compound & symmetry & functional & remark & hole mass (harmonic mean over directions) [m_e] \\
\hline
TaBaNO$_2$ & P4/mmm & PBEsol & doubtful: the gap is so narrow that the bands may be inverted & 0.260 \\
CaSF & C2/m & HSEsol+SOC & doubtful & 3.811 \\